Calculated properties

ωB97M-V//r2SCAN+rVV10 gives the reaction Sr* + 2 F* + CF3COOH(g) → Sr vacancy + SrF(CF3COO)(g) + HF(g) at a top Sr atom (originally bonded to 7 F) on SrF2(111) (1.29 nm² cell) (remark: r2SCAN+rVV10 missed its lab check on which materials etch) an overall reaction energy, normalized per atom removed of 6.26 eV.
r2SCAN predicts that an O atom (bonded to 2 In, 1 Ga and 1 Zn; to 1 In, 1 Ga and 1 Zn without the defect; 3.72 Å from the defect) at an O vacancy (charge +2; the missing O was bonded to 1 Ga and 2 Zn; nearest metals Zn at 2.0 Å, Ga at 2.4 Å, Zn at 2.7 Å, Zn at 2.8 Å and Ga at 3.3 Å) in amorphous In-Ga-Zn-O (In:Ga:Zn = 2:1:3) (remark: not checked against measurements; a learned potential made the glass; includes a lasting rearrangement of the glass; without the cell's charged background, about 0.2 eV higher per unit of positive charge; with the core hole its sign may differ) has an initial-state chemical shift of the O 1s binding energy from its mean in the defect-free film of 0.13 eV and an initial-state O 1s core-level binding energy shift relative to the same atom in the defect-free structure of 0.12 eV.
r2SCAN predicts that B in an interstitial position in orthorhombic dimolybdenum carbide in Pbcn (lowest-energy site, B coordinated by 6 Mo and 2 C) has a QTAIM atomic charge q(B) of -0.84 e and a Bader atomic volume of boron of 8.2 Å3.
rev-vdW-DF2//r2SCAN+rVV10 gives the removal of one surface atom as SrCl2(g) on rearranged form of hydroxylated tetragonal SrTiO3(001), SrO-ended, with OH that bridge two Sr and lattice OH, after replacing 3.3 OH per nm² by Cl (1.21 nm² cell) (remark: not checked against measurements; an upper bound) a minimum removal energy over the sites sampled, any ligands coming from the surface of 4.05 eV.
HSE06 (partly with r2SCAN force constants) + T-matrix predicts that Na at the C position in 4H-silicon carbide in P6$_3$mc (4H polytype, C(h) site, +2 charge state, 1 unpaired electron, off-site Na akin to an interstitial adjacent to a vacancy) (remark: not checked against measurements; the defect's scattering is probably a little low; a charged defect's resonance can depend on the cell's size; leaves out scattering by the defect's spin or reorientation; from a small supercell, whose images affect the defect strongly; rough, as a distortion around the defect is nearly unstable) has a lowest phonon scattering resonance frequency (sharp or broad) from phase-shift analysis of 2.9 THz.
HSE06 (relaxed in HSE06) predicts that interstitial H in a non-crystalline In-Sn-Zn mixed oxide (In:Sn:Zn = 4:1:1 by moles of metal) (150-atom supercell, sample 5, E$_F$ at the CBM, referenced to ½H$_2$) (remark: a learned potential made the glass; the activation energy is too high, to judge by measurements on In-Ga-Zn oxides) has a sum of the lowest formation energy and the long-range migration barrier, charge +1 of -0.24 eV.
r2SCAN on r2SCAN+rVV10 geometries predicts that a Ga atom (bonded to 3 C, and to O of the surface) of intact adsorbed GaMe3 on hydroxylated (111)-oriented MgO slab with 13.1 bridged OH groups per nm² (θ = 1.09 nm⁻²) has a Bader atomic charge q(Ga) in the electronic ground state of 1.37 e, a Bader charge on Ga in the core-hole state, including the charge of the hole of 1.65 e and an adsorbate's uptake of Bader electrons in response to core ionisation (overstates the charge transfer) of 0.15.
HSE06 gives Sn at the Te position in cubic ordered Mg$_{0.75}$Cd$_{0.25}$Te in P$\bar{4}$3m (ordered alloy, chemical potentials referenced to the elemental phases) (remark: not checked against measurements) a defect formation enthalpy with the Fermi energy at midgap of 3.76 eV, an equilibrium charge state for a mid-gap Fermi level of 0.00 e, an E$_{form}$ at the VBM (q = +4) of 0.84 eV, an E$_{form}$ at the VBM (q = +2) of 1.76 eV, an E$_{form}$ at the VBM (q = 0) of 3.76 eV and an E$_{form}$ at the VBM (q = -1) of 5.46 eV.
HSE06 ΔSCF on r2SCAN geometries gives Be at the Hf position in monoclinic hafnia (charge 0, atom: O with 1 O at 1.49 Å and 1 Hf at 2.13 Å, 1.9 Å from the defect) (remark: such values missed their lab check; metastable, as the same atoms form a lower defect) an O 1s XPS chemical shift vs. the equivalent site in the defect-free crystal of 1.63 eV and an O 1s core-level shift with respect to the site-averaged pristine bulk value of 1.37 eV.
LAK on r2SCAN geometries gives a Ga atom (bonded to 5 O at 1.89 to 2.08 Å) in amorphous Ga2O3 (defect-free, quenched sample 5) (remark: such values missed their lab check; a learned potential made the glass) a ⁷¹Ga C_Q of -16.8 MHz.
r2SCAN predicts that an O atom (neighbours Ga at 1.83 Å (which has 4 O), Ga at 1.88 Å (4 O), Ga at 1.94 Å (3 O); 3.88 Å from the defect) at an O vacancy holding one H (charge -1; as H on metal; the missing O was bonded to 2 Ga and 2 Zn; nearest metals Ga at 1.6 Å, Ga at 2.1 Å, Zn at 2.4 Å, Zn at 3.3 Å and Zn at 3.4 Å) in amorphous Ga-Zn-O with Ga:Zn = 2:1 (remark: not checked against measurements; a learned potential made the glass; metals trap two of the electrons; includes a lasting rearrangement of the glass; without the cell's charged background, about 0.2 eV higher per unit of positive charge; with the core hole its sign may differ) has an initial-state chemical shift of the O 1s binding energy from its mean in the defect-free film of -0.09 eV and an initial-state O 1s core-level binding energy shift relative to the same atom in the defect-free structure of -0.58 eV.
rev-vdW-DF2 predicts that solid B3N9Cl6 (SMILES N#[N+]N1[B-](Cl)(Cl)N([N+]#N)[B-](Cl)(Cl)N([N+]#N)[B-]1(Cl)Cl) (molecular crystal, space group P21/c, 4 formula units per primitive cell) (remark: this method missed its lab check on differences between like compounds; melting and decomposition are ignored; a very soft mode may overstate the entropy and pressure; this functional's sublimation energies depend on the pseudopotentials) has a vapour pressure at 0 °C expressed as log₁₀(p/Pa) of -1.1, a vapour pressure at 25 °C expressed as log₁₀(p/Pa) of 0.4, a vapour pressure at 50 °C expressed as log₁₀(p/Pa) of 1.7, a vapour pressure at 100 °C expressed as log₁₀(p/Pa) of 3.8 and a T$_{sub}$ at a vapor pressure of 1 Torr of 331 K.
PBEsol gives Ir on 1L 1T-ZrS$_2$ (one adsorbed atom) (remark: the same calculation in r2SCAN+rVV10 missed its lab check on barriers) a minimum activation energy for surface diffusion by hopping of 0.714 eV.
DD-PBE0 on HSE06 geometries gives a complex of Al at the B position and Al at the B position in hexagonal boron nitride (at the measured lattice, charge +1, spin 1/2, about C2 symmetry, nucleus: B with 3 N at 1.41 to 1.43 Å, 1.41 Å from the atom with the most spin) an a$_{iso}$(¹¹B) of -24.1 MHz, a ¹¹B anisotropic hyperfine constant b (A∥ = a + 2b) of 3.38 MHz, an e²qQ/h for ¹¹B of 3.89 MHz and a ∫(ρ↑ − ρ↓) dV over the atom's Voronoi cell of -0.002 electrons.
RPBE-D3//r2SCAN+rVV10 gives CF$_2$ adsorbate on GaN(0001) with H atop three out of four surface Ga atoms (molecular adsorption, coverage 0.95 nm⁻²) (remark: not checked against measurements; the slab has an unscreened polarization field; at best metastable, as a reacted form is lower in r2SCAN+rVV10) a ΔE$_{ads}$ (negative means binding) of -0.94 eV.
transition-state theory with Eckart tunneling on PW6B95-D3(BJ)//ωB97X-D3(BJ) gives the exchange reaction Sn(CH$_3$)$_4$(g) + GeH$_4$(g) → SnH(CH$_3$)$_3$(g) + GeH$_3$CH$_3$(g) (remark: not checked against measurements) a log₁₀[k$_∞$(100 °C)/(cm³ molec⁻¹ s⁻¹)] of -51.4, a log₁₀[k$_∞$(200 °C)/(cm³ molec⁻¹ s⁻¹)] of -43.2, a log₁₀[k$_∞$(300 °C)/(cm³ molec⁻¹ s⁻¹)] of -37.8 and a log₁₀[k$_∞$(400 °C)/(cm³ molec⁻¹ s⁻¹)] of -34.0.